Computed values

According to r2SCAN on HSE06 geometries, Al on B's site in h-BN (P63/mmc) (at the measured lattice, charge -1, spin 1/2, about Cs symmetry, nucleus: B with 3 N at 1.44 to 1.45 Å, 2.53 Å from the atom with the most spin, mean of 2 alike) (remark: this charge is never the stable one; in a test radical the isotropic part was over 25% off the all-electron value) has an isotropic ¹¹B hyperfine coupling constant of 0.40 MHz and a ¹¹B anisotropic hyperfine constant b (A∥ = a + 2b) of 1.47 MHz.
At the LAK on r2SCAN geometries level, an H atom (neighbours Zn at 1.72 Å (which has 3 O), In at 1.91 Å (3 O); nearest O at 2.70 and 2.79 Å) at an O vacancy holding one H (charge 0; as H on metal; the missing O was bonded to 1 In, 1 Ga and 1 Zn; nearest metals In at 1.5 Å, Ga at 1.8 Å, Zn at 2.2 Å, Zn at 3.4 Å and Zn at 3.5 Å) in low-density non-crystalline InGaZnO4 (mass density 5.24 g/cm³) (remark: not checked against measurements; a learned potential made the glass; this form is never the stable one in HSE06) shows an A_iso(¹H) of 334 MHz, a smallest-magnitude principal value of the ¹H hyperfine tensor of 331 MHz, an A_mid(¹H) (hyperfine principal value of intermediate magnitude) of 334 MHz and a ¹H hyperfine coupling tensor principal component (largest in magnitude) of 337 MHz.
According to r2SCAN on HSE06 geometries, Zr substituting for Hf neighboring a vacancy on the O sublattice in m-hafnium oxide (charge -1, spin 1/2, on the O site with 4 Hf at a mean 2.20 Å, about C1 symmetry, nucleus: Hf with 7 O at 2.04 to 2.25 Å, 5.74 Å from the atom with the most spin) (remark: hardly checked against measurements for such a metal; the orbital term is left out, and may be large; the isotropic part lacks core polarization) has an isotropic hyperfine coupling constant of ¹⁷⁷Hf of 16.6 MHz and an axial part (A∥ − A_iso)/2 of the ¹⁷⁷Hf hyperfine tensor of -0.39 MHz.
According to RPBE//r2SCAN+rVV10, the reaction H2 → H* + H* (dissociative adsorption) on bare cubic TaN(100), distorted (1.54 nm² simulation cell) (remark: not checked against measurements; its electronic state is in doubt; other bonds change too; the ideal slab's distortion is peculiar to this cell) has an adsorption energy before reaction (negative if bound) of 0.17 eV and a ΔE_rxn from the separated reactants to the product of -0.73 eV.
According to LAK on r2SCAN geometries, a Ga atom (bonded to 4 O; to 5 O without the defect; 2.22 Å from the defect) at an O vacancy holding one H (charge +1; as H on metal; the missing O was bonded to 3 Ga; nearest metals Ga at 1.9 Å, Ga at 2.2 Å, Ga at 2.2 Å, Ga at 3.2 Å and Ga at 3.4 Å) in Ga2O3 (amorphous) (remark: such values missed their lab check; a learned potential made the glass) has a nuclear quadrupole coupling constant C_Q of ⁷¹Ga of 52.5 MHz.
According to r2SCAN+rVV10//rev-vdW-DF2, the reaction Rh(C2H4)2(acac)* → Rh(CH3C(O)CHC(CH2)O)(C2H4)2* + H* on Rh(211) precovered with 7.9 NH per nm² (1.78 nm² cell, acac: acetylacetonate) (remark: the same calculation in rev-vdW-DF2 missed its lab check on clean surfaces' barriers; the slab's lower magnetic state isn't used; it binds differently on the clean surface) has a transition-state destabilization relative to the clean surface, both energies referenced to the gas (positive = less stable) of 2.89 eV.
At the HISS level, Au substituting for Zr in monoclinic zirconia (P2_1/c, #14) (M_tot = 1 μ_B at q = 0, M_tot = 0 μ_B at q = -1) (remark: one charge is never the lowest (negative U)) shows a mass-weighted displacement ΔQ between charge states 0 and -1 of 2.83 amu^½ Å and a largest single-atom relaxation between charge states 0 and -1 of 0.18 angstrom.
At the r²SCAN level, an interstitial F atom in gold (Fm-3m, #225) (in equilibrium with F2 at 1 bar, compound phases excluded) (remark: not checked against measurements; beyond the dilute limit, so only a formal value) shows a common logarithm of the equilibrium F-to-host atom ratio in solid solution at 100 °C of -1.3.
At the PBE0-D3(BJ)//ωB97X-D3(BJ) level, the prereaction complex for the ligand exchange HfH3Cl(g) + BH3(g) → HfH4(g) + BH2Cl(g) (multiplicity = 1) (remark: not checked against measurements) shows a relative enthalpy ΔH at 298 K (isolated reactants taken as zero) of -255.7 kJ mol⁻¹.
At the optB88-vdW//rev-vdW-DF2 level, the bond-breaking step HCOOH* → COOH* + hydrogen adatom on molybdenum (110) with a preadsorbed N(CH3)2 density of 2.7 nm⁻² (periodic surface cell of 1.12 square nanometres) (remark: not checked against measurements) shows a ΔrE for separately adsorbed species of -0.62 eV.
At the r²SCAN level, an O vacancy capturing one H in amorphous In-W-O (In:W = 5:1) (total charge -1, r(H–In) = 1.90 Å, r(H–W) = 1.96 Å, r(H···O) = 2.46 Å to the nearest O) (remark: a learned potential made the glass; this method's wavenumbers just missed their lab check) shows a top harmonic frequency among the H vibrations of 1396 cm^-1 and a Bader net charge on hydrogen of -0.48 e.
According to ωB97M-V/SMD//B3LYP-D4, the aqueous cleavage of the Si-Si bond of Si(OH)3-Si(SiH3)2GeH3 (a cluster model of SiGe) by water (3 further explicit waters, in pure water, associative path) (remark: this method missed its lab check; the change with temperature is unreliable) has a Δ‡G at 80 °C (greatest increase from the reactants or any preceding local minimum) of 79.5 kJ mol⁻¹, a log10 of the pseudo-first-order Eyring rate constant per bond in s⁻¹ at 80 °C in pure water of 1.1, a Δ‡G at 160 °C (greatest increase from the reactants or any preceding local minimum) of 92.9 kJ mol⁻¹ and a log10 of the pseudo-first-order Eyring rate constant per bond in s⁻¹ at 160 °C in pure water of 1.7.
At the PBEsol on HSE06 geometries level, vanadium (V, which isn't a vacancy) on Si's site next to interstitial C in 4H-SiC (P63mc) (4H polytype, charge +2, spin 1/2, on the quasi-cubic site of Si, about Cs symmetry, nucleus: Si with 4 C at 1.86 to 1.92 Å, 3.55 Å from the atom with the most spin, mean of 2 alike) shows a spin-up minus spin-down electron count in the atom's Voronoi cell of 0.032 electrons.
According to a collision-limit estimate on ωB97M(2)//PBE0-D3(BJ), the gas-phase reaction Rh(Me-amd)(CO)2 → Rh(Me-amd)(CO) + CO (Me-amd: N,N'-dimethylacetamidinato) (remark: not checked against measurements) has an upper-bound log10 k(p→∞) at 300 °C, with k in s⁻¹ of -1.8 and an upper-bound log10 k(p→∞) at 400 °C, with k in s⁻¹ of 1.2.
According to harmonic transition-state theory on rev-vdW-DF2, the step SiH3N(CH3)2* → SiH2N(CH3)2* + H* on Cp-precovered NiSi(111) (Ni/Si termination, 1.9 Cp nm⁻²) (periodic surface cell of 1.54 square nanometres) (remark: this method missed its lab check on clean surfaces' barriers; an adsorbed state may be short-lived; the saddle has no imaginary mode on a rigid slab; the saddle is mainly another motion than the bond's breaking; may be too fast, as any rise to the separated fragments isn't counted) has a log₁₀ of the forward rate constant kf (s⁻¹) at 200 °C of 11.4, a log₁₀ of the forward rate constant kf (s⁻¹) at 300 °C of 11.6 and a log₁₀ of the forward rate constant kf (s⁻¹) at 400 °C of 11.7.
According to PBE0-D3(BJ)//ωB97X-D3(BJ), the gas-phase conversion of Zn(C2H5)(OH) to Zn(OH)2 via protonolysis by H2O with release of C2H6 (remark: the same calculation in ωB97M-V missed its lab check on activation energies) has an activation enthalpy at 298 K relative to the separated reactants on the singlet surface of 77.1 kJ mol⁻¹.
According to PBE0-D3(BJ) on r2SCAN+rVV10 geometries, the reaction Ge-S + H2S → Ge-SH + H-S of one molecule with one Ge-S bond in amorphous phase of GeS2 (minimum encountered when sampling such bonds) (remark: the same calculation in r2SCAN+rVV10 missed its lab check on reaction energies; a learned potential made the glass; the attacked bond doesn't fully break) has a reaction energy ΔE referenced to the isolated molecule and the bare glass, negative if favorable of -1.04 eV.
At the r²SCAN level, an In atom (bonded to 5 O; 2.98 Å from the defect) at interstitial H (charge -1; as H on metal; nearest metals Zn at 1.6 Å, Zn at 1.7 Å, In at 3.0 Å, Zn at 3.0 Å and In at 3.1 Å) in In-Zn-O in the amorphous phase (In:Zn at. ratio 1:3) (remark: such values missed their lab check, which had only other elements; a learned potential made the glass; the structure isn't a minimum in HSE06; usually not the lowest form at this charge) shows a ¹¹⁵In nuclear quadrupole coupling constant (C_Q) of 216 MHz and an electric field gradient asymmetry parameter of 0.22.
At the RPBE//rev-vdW-DF2 level, WF6(a) + Si(CH3)3(a) → WF5(a) + SiF(CH3)3(a) on a W(110) surface (remark: this method puts whole depositions too far uphill; an adsorbed state has a lower form, perhaps behind a barrier) shows a ΔrE for separately adsorbed species of -1.55 eV.
According to harmonic transition-state theory on RPBE//rev-vdW-DF2, the Al(C2H5)I2* → Al(C2H5)I* + I* step on the (001) face of Al/Cu-terminated η2-CuAl, indexed with b < c < a has a log₁₀ of the forward rate constant kf (s⁻¹) at 200 °C of 8.8, a log₁₀ of the forward rate constant kf (s⁻¹) at 300 °C of 9.4, a log₁₀ of the forward rate constant kf (s⁻¹) at 400 °C of 9.9, a log10 of the reverse rate coefficient in s⁻¹ per surface site at 300 °C, for unit coverages of the reacting species of 9.8 and a reactive sticking coefficient at 300 °C (log10) of 0.0.
According to LDA, a periodic (110) heterostructure of alternating SrTiO3 and SrSnO3 perovskite layers (alternating 1 and 1 cation layers, zero stress, P21, pseudocubic a ≤ b, monodomain at 0 K, clamped) (remark: the same calculation in r2SCAN+rVV10 missed its lab check; omits the quantum motion that keeps real SrTiO3 non-polar) has an effective dielectric permittivity across the layers for a field swing of ±1 MV/cm of 31.1, a polarization change ΔP⊥ under 1 MV/cm applied normal to the layers of 2.67 μC/cm² and an energy storage density (ESD) for a cross-plane field of 1 MV/cm of 1.34 J/cm³.
According to r2SCAN with a full core hole, an O atom (of a hydroxyl; neighbours Ga at 1.88 Å (which has 4 O), Ga at 1.95 Å (5 O); H at 1.011 Å; 1.01 Å from the defect) at interstitial H (charge +1; as a hydroxyl; nearest metals Ga at 2.3 Å, Ga at 2.5 Å, Ga at 2.5 Å, Ga at 2.9 Å and Zn at 3.0 Å) in In-Ga-Zn oxide (amorphous, 2:3:1 metal atomic ratio) (remark: such values missed their lab check; a learned potential made the glass; includes a lasting rearrangement of the glass) has a defect-induced shift of the same atom's O K-edge onset of 2.06 eV and a shift of the intensity-weighted mean energy of the O K-edge absorption vs. the same atom with the defect absent of 1.49 eV.
According to HSE06, Cd substituting for Sn in rutile tin dioxide (P4_2/mnm, #136) (charge +1, spin 3/2, about C1 symmetry, nucleus: Sn with 6 O at 2.06 to 2.07 Å, 3.92 Å from the atom with the most spin, mean of 2 alike) (remark: the isotropic part lacks core polarization) has a Fermi contact term of the ¹¹⁹Sn hyperfine interaction of 46.8 MHz and an anisotropic ¹¹⁹Sn hyperfine coupling constant b (A∥ = a + 2b) of -0.88 MHz.
At the r2SCAN molecular dynamics level, one impact of a neutral 50 eV Ar atom on H/Si(100)-(2×1) (two H per dimer, one on each atom) (incident at 55° from the normal, on a line that passes 1.74 Å from H 1.4 Å above the top and 0.54 Å from H 1.4 Å above the top, slab at 0 K) (remark: one trajectory, not a mean) shows a max. Ar depth relative to the highest host atom (positive below, negative above) of -0.40 angstrom, a closest approach d_min of the incident particle to any H atom of 1.71 angstrom, a closest approach d_min of the incident particle to any Si atom of 1.59 angstrom, a maximum Si recoil energy in the slab of 8.40 eV and a maximum H recoil energy in the slab of 3.66 eV.